Computed values

According to DFT-HSE06, molybdenum substituting for hafnium in monoclinic HfO2 (charge -3, spin 1/2, about C1 symmetry, nucleus: O with 3 Hf at 2.09 to 2.19 Å and 1 Mo at 2.17 Å, 2.17 Å from the atom with the most spin) (remark: this charge is never the stable one) has an isotropic ¹⁷O hyperfine coupling a of 2.75 MHz, an axial ¹⁷O hyperfine coupling b (A∥ = a + 2b) of -3.32 MHz, a quadrupole coupling eQVzz/h of ¹⁷O of -1.40 MHz, a field-gradient asymmetry η of 0.32, a net spin on the atom (in its Voronoi cell) of 0.033 electrons and a net p spin on the atom (in its PAW sphere) of 0.006 electrons.
At the PBEsol on HSE06 geometries level, a complex of germanium substituting for aluminum and an aluminum vacancy in α-Al2O3 (space group R-3c) (charge -1, spin 1/2, about C1 symmetry, nucleus: O with 3 Al at 1.87 to 1.99 Å, with the most spin) shows an isotropic ¹⁷O hyperfine coupling a of -25.4 MHz, an axial ¹⁷O hyperfine coupling b (A∥ = a + 2b) of -85.8 MHz, a quadrupole coupling eQVzz/h of ¹⁷O of -7.82 MHz and a net spin on the atom (in its Voronoi cell) of 0.560 electrons.
According to r²SCAN on HSE06 geometries, a complex of hafnium substituting for indium and an oxygen self-interstitial in InGaZnO4 (space group P2/m) (Ga and Zn ordered in rows, charge 0, spin 1/2, on the In site with 6 O at a mean 2.19 Å, about Cs symmetry, nucleus: O with 1 O at 2.02 Å, 1 Zn at 2.07 Å, 1 Hf at 2.08 Å and 1 In at 2.08 Å, part of the defect and with the most spin, mean of 2 alike) (remark: this charge is never the stable one; in a test radical the isotropic part was over 25% off the all-electron value) has an isotropic ¹⁷O hyperfine coupling a of -89.0 MHz and an axial ¹⁷O hyperfine coupling b (A∥ = a + 2b) of -79.8 MHz.
According to PBEsol on HSE06 geometries, a complex of carbon substituting for oxygen and phosphorus substituting for silicon in alpha-quartz SiO2 (charge 0, spin 1/2, about C1 symmetry, nucleus: O with 2 Si at 1.60 to 1.63 Å, 2.85 Å from the atom with the most spin) has an isotropic ¹⁷O hyperfine coupling a of -0.42 MHz, an axial ¹⁷O hyperfine coupling b (A∥ = a + 2b) of -1.88 MHz, a quadrupole coupling eQVzz/h of ¹⁷O of -4.95 MHz and a net spin on the atom (in its Voronoi cell) of 0.011 electrons.
According to r²SCAN on HSE06 geometries, lanthanum substituting for zirconium in HfZrO4 (space group Pc) (polar orthorhombic phase, Hf and Zr in alternate (001) planes, charge +1, spin 1, about C1 symmetry, nucleus: O with 1 O at 2.08 Å, 1 Hf at 2.09 Å, 1 Zr at 2.13 Å and 1 La at 2.31 Å, 5.24 Å from the atom with the most spin) (remark: a lower, rearranged state exists; the defect's images may have set the spin's place; in a test radical the isotropic part was over 25% off the all-electron value) has an isotropic ¹⁷O hyperfine coupling a of -41.3 MHz and an axial ¹⁷O hyperfine coupling b (A∥ = a + 2b) of -41.0 MHz.
At the DD-PBE0 on HSE06 geometries level, a vacancy of O in cubic Y2O3 (space group Ia-3) (charge -1, spin 1/2, about C1 symmetry, nucleus: O with 4 Y at 2.21 to 2.33 Å, 2.33 Å from the atom with the most spin) shows an isotropic ¹⁷O hyperfine coupling a of -7.43 MHz, an axial ¹⁷O hyperfine coupling b (A∥ = a + 2b) of -2.66 MHz, a quadrupole coupling eQVzz/h of ¹⁷O of -1.02 MHz and a net spin on the atom (in its Voronoi cell) of 0.055 electrons.
At the DFT-HSE06 level, interstitial H next to interstitial H in MgO (space group Fm-3m) (charge +1, spin 1/2, about D2h symmetry, nucleus: O with 6 Mg at 2.09 to 2.11 Å, 2.75 Å from the atom with the most spin, mean of 2 alike) (remark: this charge is never the stable one) shows an isotropic ¹⁷O hyperfine coupling a of -8.10 MHz, an axial ¹⁷O hyperfine coupling b (A∥ = a + 2b) of -1.58 MHz, a quadrupole coupling eQVzz/h of ¹⁷O of 0.38 MHz, a field-gradient asymmetry η of 0.78, a net spin on the atom (in its Voronoi cell) of 0.010 electrons and a net s spin on the atom (in its PAW sphere) of 0.001 electrons.
According to DFT-HSE06, nitrogen substituting for oxygen in rutile SnO2 (charge 0, spin 1/2, about C2v symmetry, nucleus: O with 3 Sn at 2.06 to 2.07 Å, 2.93 Å from the atom with the most spin, mean of 4 alike, the lower in isotropic coupling's size of 2 such) has an isotropic ¹⁷O hyperfine coupling a of -0.14 MHz, an axial ¹⁷O hyperfine coupling b (A∥ = a + 2b) of -1.55 MHz, a quadrupole coupling eQVzz/h of ¹⁷O of 6.51 MHz, a field-gradient asymmetry η of 0.14, a net spin on the atom (in its Voronoi cell) of 0.006 electrons and a net p spin on the atom (in its PAW sphere) of 0.005 electrons.
According to DD-PBE0 on HSE06 geometries, a complex of nitrogen substituting for oxygen and silicon substituting for indium in bixbyite In2O3 (charge +1, spin 1/2, on the In site with 6 O at a mean 2.19 Å, about C1 symmetry, nucleus: O with 4 In at 2.16 to 2.18 Å, 2.77 Å from the atom with the most spin) (remark: this charge is never the stable one) has an isotropic ¹⁷O hyperfine coupling a of -8.79 MHz, an axial ¹⁷O hyperfine coupling b (A∥ = a + 2b) of -4.63 MHz, a quadrupole coupling eQVzz/h of ¹⁷O of 1.12 MHz and a net spin on the atom (in its Voronoi cell) of 0.025 electrons.
According to DD-PBE0 on HSE06 geometries, tungsten substituting for titanium in rutile TiO2 (charge +1, spin 1/2, about D2h symmetry, nucleus: O with 3 Ti at 1.94 to 1.97 Å, 4.62 Å from the atom with the most spin, mean of 4 alike) has an isotropic ¹⁷O hyperfine coupling a of -0.12 MHz, an axial ¹⁷O hyperfine coupling b (A∥ = a + 2b) of -0.45 MHz and a net spin on the atom (in its Voronoi cell) of 0.002 electrons.
At the DFT-HSE06 level, oxygen substituting for phosphorus in InP (charge 0, spin 1/2, about Td symmetry, nucleus: O with 4 In at 2.30 to 2.32 Å, part of the defect and with the most spin) shows an isotropic ¹⁷O hyperfine coupling a of -355 MHz, an axial ¹⁷O hyperfine coupling b (A∥ = a + 2b) of 0.00 MHz, a quadrupole coupling eQVzz/h of ¹⁷O of 0.00 MHz, a net spin on the atom (in its Voronoi cell) of 0.094 electrons, a net s spin on the atom (in its PAW sphere) of 0.037 electrons and a net p spin on the atom (in its PAW sphere) of -0.033 electrons.
At the DFT-HSE06 level, an oxygen vacancy in sinoite (Si2N2O) (charge +1, spin 1/2, about Cs symmetry, nucleus: O with 2 Si at 1.62 to 1.63 Å, 4.13 Å from the atom with the most spin, mean of 2 alike) (remark: this charge is never the stable one) shows an isotropic ¹⁷O hyperfine coupling a of -1.49 MHz, an axial ¹⁷O hyperfine coupling b (A∥ = a + 2b) of -0.54 MHz, a quadrupole coupling eQVzz/h of ¹⁷O of -5.48 MHz, a field-gradient asymmetry η of 0.07, a net spin on the atom (in its Voronoi cell) of 0.003 electrons and a net p spin on the atom (in its PAW sphere) of 0.002 electrons.
At the DFT-HSE06 level, interstitial O in beta-Ga2O3 (space group C2/m) (charge +1, spin 1/2, about C1 symmetry, nucleus: O with 3 Ga at 1.84 to 1.96 Å, 2.44 Å from the atom with the most spin) shows an isotropic ¹⁷O hyperfine coupling a of -2.62 MHz, an axial ¹⁷O hyperfine coupling b (A∥ = a + 2b) of -2.45 MHz, a quadrupole coupling eQVzz/h of ¹⁷O of 5.17 MHz, a field-gradient asymmetry η of 0.69, a net spin on the atom (in its Voronoi cell) of 0.011 electrons and a net p spin on the atom (in its PAW sphere) of 0.010 electrons.